Computed values

Ge-O cleavage reaction in the wet etch of Ge silicate by aqueous HF2⁻ (model cluster GeF3-OSi(OH)3), 1 M etchant, 3 more waters treated explicitly, associative channel, distinct from the lowest-lying path found | LC-ωPBE-D3(BJ)/SMD//B3LYP-D4 (remark: this method missed its lab check; rough, as a constrained structure stands in for a saddle) | overall free-energy barrier ΔG‡ (25 °C, largest climb from the reactants or any earlier minimum) 41.2 kJ mol⁻¹
formation of [FeI2(H2O)4]⁺ from [FeI(H2O)5]²⁺ and I⁻ in water with loss of H2O | ωB97M-V/C-PCM//B3LYP-D4 with no outer waters (remark: the same calculation in ωB97M-V/SMD missed its lab check) | log K for binding at 25 °C 7.5
the aqueous cleavage of the Ti-O bond of Ti(OH)3-OSi(OH)3 (a cluster model of a silicate of Ti) by H3PO4, 3 further explicit waters, etchant at 1 mol/L, a path on which the metal first binds the new group | ωB97M-V/SMD//B3LYP-D4 (remark: this method missed its lab check; includes the metal's uptake of water; the metal may hold too few waters; forms with a further bridge, which can be much lower, were left out) | Gibbs free energy of the reactant complex relative to the separated reactants at 25 °C -18.3 kJ mol⁻¹ | free-energy difference at 25 °C (first intermediate, with the bond intact and a non-water entering group attached to the metal, minus separated reactants) -39.7 kJ mol⁻¹ | ΔG(separated reactants → transition state 2) for forming the Ti–O bond at 25 °C -3.0 kJ mol⁻¹ | Gibbs free energy change at 25 °C from the separated reactants to the second intermediate, with the bond intact and a new non-water ligand on the metal center -37.5 kJ mol⁻¹ | free energy of the H-transfer transition state TS3 relative to the isolated reactants at 25 °C -7.9 kJ mol⁻¹
initially bare Cu(111), then modified (added H: 6.1 per nm²), recoil ejection of Cu from the surface, kick along the outward normal to the Cu atom, which has 9 Cu-Cu and 2 Cu-H bonds to the surface and lies 0.94 Å below the highest atom, 0.66 nm² cell at 0 K, one trajectory after a recoil of 5.279 eV, the departing fragment being the kicked atoms with any ligands that hung on them, less any that have broken away | r2SCAN molecular dynamics | surface-normal kinetic energy of the escaping fragment at 13.99 fs 4.97 eV | surface-normal kinetic energy of the escaping fragment at 27.19 fs 4.54 eV | surface-normal kinetic energy of the escaping fragment at 40.39 fs 3.86 eV | surface-normal kinetic energy of the escaping fragment at 55.79 fs 2.91 eV | surface-normal kinetic energy of the escaping fragment at 73.39 fs 1.99 eV | surface-normal kinetic energy of the escaping fragment at 99.79 fs 0.86 eV